{"compound": "Mg2PdAu3Zn10", "space_group": "Cm", "method": "HSE12s+SOC", "remark": "doubtful: it includes the strain energy of another functional's geometry", "excess enthalpy over a mechanical mixture of Immm MgPd2Zn5 and Immm MgAu2Zn5 [meV atom⁻¹]": 3.673}
{"compound": "YAlC", "space_group": "Cmcm", "system": "(110) surface, 16.2 Å film", "method": "DFT-PBEsol", "γ_surf [J/m^2]": 2.2}
{"compound": "FrRb2TaTe4", "space_group": "I-42m", "system": "(1 0 0) surface plane, 8.7 Å slab", "method": "DFT (r2SCAN)", "IP [eV]": 5.0}
{"compound": "CsBeF3", "space_group": "P212121", "system": "(100) surface, 7.2 Å film", "method": "DFT (r2SCAN)", "remark": "doubtful", "theoretical lowest direct bandgap [eV]": 7.184}
{"compound": "CsAgTeS3", "space_group": "P2_1/c", "system": "(0 0 1) surface plane, 12.2 Å slab", "method": "DFT-PBEsol", "electron affinity χ [eV]": 4.2}
{"compound": "GaAl3Sb4", "space_group": "Pmm2", "system": "neutral vacancy on the aluminum sublattice (site 1 of 2), 32-atom supercell", "method": "DFT (r2SCAN)", "remark": "doubtful: the moment doesn't fit the electron count, so bands are partly filled on this k-mesh", "total magnetic moment per cell [Bohr magnetons]": 1.889, "highest spin moment of any atom [Bohr magnetons]": 0.201}
{"compound": "CaPS3", "space_group": "C2/m", "method": "DFT (LDA)", "wavenumber of the lowest-lying optical phonon at the Brillouin zone centre (negative if imaginary) [1/cm]": -53.53}
{"compound": "Ba2CoN2", "system": "(001)-oriented film, approximately 13 Å thick, indexed in the ordered unit cell, with O on the outermost N sites", "method": "DFT-PBEsol", "mean nearest-neighbour (NN) spacing [Å]": 2.173, "thickness t measured between outermost atomic centres [Å]": 10.01, "nearest-neighbour distance from a substitution site to the rest of the slab [Å]": 1.812}
{"compound": "LaCu2P2", "space_group": "P-3m1", "method": "hybrid DFT (HSE06)", "remark": "doubtful: it includes the strain energy of another functional's geometry", "E_form [eV per atom]": -0.8}
{"compound": "HgZnSTe", "space_group": "P63mc", "system": "I substituting for Te, 1 in 8", "method": "DFT (LDA)", "remark": "doubtful: it includes the strain energy of another functional's geometry", "energy of substitution [eV]": -0.1}
{"compound": "Sc7As2Te2", "space_group": "Imm2", "system": "neutral interstitial tellurium, 33-atom supercell, elemental reference states", "method": "r2SCAN+SOC", "remark": "doubtful: it includes the strain energy of another functional's geometry", "ΔEf [eV]": -0.1}
{"compound": "alpha-PbO2-type SnO2", "space_group": "Pbcn", "system": "substitutional gold impurity at the tin site, Au doping level: 25%", "method": "WC", "remark": "doubtful: the moment doesn't fit the electron count, so bands are partly filled on this k-mesh", "total magnetic moment per cell [Bohr magnetons]": 0.718, "highest spin moment of any atom [Bohr magnetons]": 0.273}